Simulation summary

gaseous IrCp(C2H4)2
functional: PBE0-D3(BJ)
shortest Ir-C distance, centre to ligand: 2.094 Å
longest Ir-C bond length, centre to ligand: 2.259 Å
intrinsic atomic orbital partial charge on the central iridium: 0.87 e
net atomic charge of the central iridium atom by Bader partitioning: 0.60 e

gaseous Ir(MeCp)(chd)⁺, doublet, cation of: (1,3-cyclohexadiene)(methylcyclopentadienyl)iridium
functional: ωB97X-D3(BJ)
shortest Ir–C bond length (central atom to ligand): 2.150 Å
longest Ir(center)–C(ligand) distance: 2.221 Å
MeCp-Ir-chd angle: 163 degrees

gaseous IrCp⁺, doublet, cation of: (cyclopentadienyl)iridium
functional: ωB97X-D3(BJ)
shortest Ir–C bond length (central atom to ligand): 2.105 Å
longest Ir(center)–C(ligand) distance: 2.189 Å

gaseous Ir(C5Me5)(C2H4)⁻, doublet, anion of: (ethylene)(pentamethylcyclopentadienyl)iridium
functional: ωB97X-D3(BJ)
shortest Ir–C bond length (central atom to ligand): 2.074 Å
longest Ir(center)–C(ligand) distance: 2.252 Å
C2H4-Ir-C5Me5 angle: 169 degrees

gaseous Ir(EtCp)⁺, doublet, cation of: (ethylcyclopentadienyl)iridium
functional: ωB97X-D3(BJ)
shortest Ir–C bond length (central atom to ligand): 2.105 Å
longest Ir(center)–C(ligand) distance: 2.186 Å

gaseous IrCp(CO)(N2)⁻, doublet, in loosely held pieces, anion of: carbonyl(cyclopentadienyl)(dinitrogen)iridium
functional: ωB97X-D3(BJ)
shortest iridium–carbon distance: 1.801 Å
shortest iridium–nitrogen distance: 4.060 Å

gaseous Ir(C5Me5)(CO)⁺, doublet, cation of: carbonyl(pentamethylcyclopentadienyl)iridium
functional: ωB97X-D3(BJ)
shortest Ir–C bond length (central atom to ligand): 1.915 Å
longest Ir(center)–C(ligand) distance: 2.242 Å
C-Ir-C5Me5 angle: 135 degrees

gaseous Ir(EtCp)(CO)2, name: dicarbonyl(ethylcyclopentadienyl)iridium
functional: ωB97X-D3(BJ)
shortest Ir–C bond length (central atom to ligand): 1.860 Å
longest Ir(center)–C(ligand) distance: 2.292 Å
bond angle ∠(C–Ir–C): 89 °
smallest C-Ir-EtCp angle: 135 degrees
largest C-Ir-EtCp angle: 136 degrees

gaseous IrCp(CO)(OH2), name: aqua(carbonyl)(cyclopentadienyl)iridium
functional: ωB97X-D3(BJ)
shortest Ir–C bond length (central atom to ligand): 1.826 Å
longest Ir(center)–C(ligand) distance: 2.306 Å
Ir–O interatomic distance (central atom to ligand): 2.199 Å
angle at Ir between C and the center of the Cp ring: 139 °
C–Ir–O interatomic angle: 91 °
Cp(centroid)–Ir–O: 130 °

gaseous Ir(allyl)(CO)2⁻, doublet, anion of: (allyl)dicarbonyliridium
functional: ωB97X-D3(BJ)
shortest Ir–C bond length (central atom to ligand): 1.874 Å
longest Ir(center)–C(ligand) distance: 2.168 Å
bond angle ∠(C–Ir–C): 98 °
smallest C-Ir-allyl angle: 130 degrees
largest C-Ir-allyl angle: 131 degrees

gaseous Ir(dmp)3, dmp: 3-dimethylaminopropyl
functional: PBE0-D3(BJ)
shortest Ir-C distance, centre to ligand: 2.042 Å
longest Ir-C bond length, centre to ligand: 2.046 Å
shortest Ir-N distance, centre to ligand: 2.390 Å
longest Ir-N bond length, centre to ligand: 2.416 Å
intrinsic atomic orbital partial charge on the central iridium: 0.62 e
net atomic charge of the central iridium atom by Bader partitioning: 0.67 e

gaseous IrMe(CO)3⁻, doublet, anion of: tricarbonyl(methyl)iridium
functional: ωB97X-D3(BJ)
shortest Ir–C bond length (central atom to ligand): 1.877 Å
longest Ir(center)–C(ligand) distance: 2.166 Å
C-Ir-C bond angle (min.): 85 °
widest angle at iridium between two Ir–C bonds: 180 °

gaseous IrCp(PH3)⁺, doublet, cation of: (cyclopentadienyl)(phosphine)iridium
functional: ωB97X-D3(BJ)
shortest Ir–C bond length (central atom to ligand): 2.118 Å
longest Ir(center)–C(ligand) distance: 2.243 Å
iridium–phosphorus distance: 2.285 Å
Cp(centroid)–Ir–P: 134 °

gaseous IrCp(CO)(py), py: pyridine
functional: PBE0-D3(BJ)
shortest Ir-C distance, centre to ligand: 1.810 Å
longest Ir-C bond length, centre to ligand: 2.307 Å
Ir-N bond length (central atom to ligand): 2.044 Å
intrinsic atomic orbital partial charge on the central iridium: 0.56 e
net atomic charge of the central iridium atom by Bader partitioning: 0.53 e